r2SCAN+rVV10 gives the reaction O-H* + Mo(MeCp)(CO)2(NO) → O-Mo(CO)2(NO)* + MeCpH (Mo(MeCp)(CO)2(NO) = dicarbonyl(methylcyclopentadienyl)(nitrosyl)molybdenum) at a full inhibitor layer of aniline (bound by aniline + OH* → C6H6N* + H2O; 4.5 per nm²) on amorphous Al2O3 with 7.2 OH per nm² (1.11 nm² cell) (remark: not checked against measurements; from a constrained structure, not a true saddle; one patch of a glass that a learned potential made; the slab has a lower form) a transition-state energy referenced to the reactants at infinite separation of 6.99 eV, an activation barrier from the adsorbed state of 7.59 eV and a change in transition-state energy on inhibition, inhibited minus uninhibited, most favourable site on each surface of 6.81 eV. r2SCAN+rVV10 gives the reaction Mo(NtBu)2(NMe2)2 → Mo(NtBu)2(NMe2)* + NMe2* (Mo(NtBu)2(NMe2)2 = bis(tert-butylimido)bis(dimethylamido)molybdenum) at a full inhibitor layer of aniline (bound by aniline → C6H6N* + ½ H2; 4.5 per nm²) on pristine (100) surface of TiN (1.78 nm² supercell) (remark: not checked against measurements; from a constrained structure, not a true saddle) a transition-state energy referenced to the reactants at infinite separation of 4.81 eV and a change in transition-state energy on inhibition, inhibited minus uninhibited, most favourable site on each surface of 7.83 eV. RPBE//r2SCAN+rVV10 gives the etch step (*O)SiCl3 + HCl(g) + H2O(g) → *OH + H2O(g) + SiCl4(g) (HCl breaking the last Si-O back bond, with H2O as the proton's relay; once the site has reacted with 1 HCl) on hydroxylated α-quartz SiO2(0001) (9.7 geminal silanols/nm²) (1.44 nm² surface cell) (remark: r2SCAN+rVV10 missed its lab check on barriers) a ΔE‡ measured from the separated reactants of 1.18 eV, a reverse barrier from an intermediate of 2.62 eV and an overall reaction barrier, taken as the greatest climb from any state to a later one on the energy profile including desorption of 1.60 eV. r2SCAN+rVV10 gives the reaction [C5H7O2]* + Mo(PhEt)2 → [C5H7O2]Mo(PhEt)* + PhEt (Mo(PhEt)2 = bis(ethylbenzene)molybdenum) at a full inhibitor layer of acetylacetone (enol) (bound by Hacac + NH2* → C5H7O2* + NH3; 3.4 per nm²), less one molecule per cell, on amorphous Si3N4 with 4.3 NH2 and 4.3 NH per nm² (1.16 nm² cell) (remark: not checked against measurements; from a constrained structure, not a true saddle; its edge-sharing tetrahedra may be unusually reactive; one patch of a glass that a learned potential made; the slab has a lower form; the top may be a constrained point on the way into the layer) a transition-state energy referenced to the reactants at infinite separation of 0.41 eV. HSE06-D3(BJ)//r2SCAN+rVV10 predicts that the reaction O-H* + HfCp(OMe)3 → O-Hf(OMe)3* + CpH (HfCp(OMe)3 = (cyclopentadienyl)trimethoxohafnium) on amorphous Ta2O5 with 4.7 OH per nm² (1.27 nm² cell) (remark: r2SCAN+rVV10 missed its lab check on barriers; one patch of a glass that a learned potential made; the slab has a lower form) has a transition-state energy referenced to the reactants at infinite separation of -1.19 eV. optB88-vdW//r2SCAN+rVV10 predicts that the reaction [C4H9S]* + HfCp2Me2 → Me* + [C4H9S]Hf(C5H5)2Me (HfCp2Me2 = bis(cyclopentadienyl)dimethylhafnium) at a full inhibitor layer of butanethiol (bound by BuSH + OH* → C4H9S* + H2O; 3.3 per nm²), less one molecule per cell, on a-HfO2 slab with 6.7 surface OH per nm² (1.19 nm² supercell) (remark: not checked against measurements; an unconfirmed saddle; one patch of a glass that a learned potential made) has a transition-state energy referenced to the reactants at infinite separation of 0.22 eV and an activation barrier from the adsorbed state of 1.26 eV. r2SCAN+rVV10 predicts that the reaction MoCl5 → MoCl4* + Cl* at a full inhibitor layer of bis(dimethylamino)dimethylsilane (bound by SiMe2(NMe2)2 → SiC6H17N2* + ½ H2; 1.2 per nm²) on bare Pt(111) surface (1.67 nm² supercell) (remark: not checked against measurements) has a transition-state energy referenced to the reactants at infinite separation of -3.54 eV, an activation barrier from the adsorbed state of 0.18 eV, a change in transition-state energy on inhibition, inhibited minus uninhibited, most favourable site on each surface of -0.44 eV and an energy of the adsorbed products relative to the separated reactants of -3.66 eV. rev-vdW-DF2//r2SCAN+rVV10 predicts that the reaction HfCl4 → HfCl3* + Cl* at a full inhibitor layer of HCOOH (bound by HCOOH → CHO2* + ½ H2; 7.6 per nm²), less one molecule per cell, on bare Ru(0001) (1.57 nm² cell) (remark: not checked against measurements; a lower path may exist; from a constrained structure, not a true saddle; the inhibitors move aside, over an unknown barrier; the top may be a constrained point on the way into the layer) has a transition-state energy referenced to the reactants at infinite separation of 0.17 eV and a change in transition-state energy on inhibition, inhibited minus uninhibited, most favourable site on each surface of 2.49 eV. HSE06-D3(BJ)//r2SCAN+rVV10 gives the reaction [C4H9O3P]H* + MoO2Cl2 → [C4H9O3P]MoO2Cl* + HCl at a full inhibitor layer of butylphosphonic acid (bound by BuPO3H2 + OH* → PC4H10O3* + H2O; 3.4 per nm²) on a-TiO2 slab with 4.1 surface OH per nm² (1.46 nm² supercell) (remark: not checked against measurements; from a constrained structure, not a true saddle; one patch of a glass that a learned potential made; the products lie above the transition state) a transition-state energy referenced to the reactants at infinite separation of -0.41 eV. PBE0-D3(BJ) on r2SCAN+rVV10 geometries gives the reaction Si-H + NH3 → Si-NH2 + H2 of one molecule with one Si-H bond in hydrogenated amorphous silicon carbonitride (SiCN:H) with 39% H (modelled as Si36N22C28H54) (lowest found in a search over such bonds) (remark: barely checked against measurements; the glass is a bond-switching model; probably about 0.2 eV too low, to judge by coupled cluster on molecules) a saddle-point energy (isolated molecule + pristine glass taken as zero) of 0.83 eV. r2SCAN+rVV10 predicts that the reaction Mo(cht)(CO)3 → Mo(cht)(CO)2* + CO* (Mo(cht)(CO)3 = tricarbonyl(cycloheptatriene)molybdenum) at a full inhibitor layer of butanal (bound by butanal → C4H7O* + ½ H2; 5.9 per nm²) on bare Mo(110) surface (1.54 nm² supercell) (remark: not checked against measurements; from a constrained structure, not a true saddle) has a transition-state energy referenced to the reactants at infinite separation of 4.19 eV, an activation barrier from the adsorbed state of 4.78 eV and a change in transition-state energy on inhibition, inhibited minus uninhibited, most favourable site on each surface of 9.79 eV. r2SCAN on r2SCAN+rVV10 geometries gives the reaction Si-OH + NH3 → Si-NH2 + H2O of one molecule with one Si-OH bond in amorphous SiO2 containing one OH for every six silicon atoms (simulated as Si36O75H6) (at one Si–O–H site with a 114° angle, chosen for a low-energy product, scissile bond 1.62 Å, 4 O on the attacked Si, 1 H and 1 Si on the leaving O) (remark: barely checked against measurements; the glass is a bond-switching model; probably about 0.2 eV too low, to judge by coupled cluster on molecules; the highest of 2 saddles) a saddle-point energy (isolated molecule + pristine glass taken as zero) of 1.39 eV.